{"formula": "CsTl2NbTe4", "sg": "I-42m, No. 121", "case": "(001) facet, d_slab = 4.5 Å", "xc": "PET-OMAD-S (machine-learned potential)", "surface energy σ [J/m2]": 0.1}
{"formula": "Hf6AuAs2", "sg": "P-62m, No. 189", "case": "(10-10) facet, d_slab = 19.3 Å", "xc": "GGA-PBEsol", "surface energy σ [J/m2]": 1.9}
{"formula": "Hf5Ru4Ni", "sg": "P4/mmm, No. 123", "case": "(110) facet, d_slab = 6.8 Å", "xc": "MACE-MPA-0 (machine-learned potential)", "surface energy σ [J/m2]": 2.0}
{"formula": "Hf2In5", "sg": "P4/mbm, No. 127", "case": "(100) facet, d_slab = 5.1 Å", "xc": "GGA-PBEsol", "surface energy σ [J/m2]": 1.1}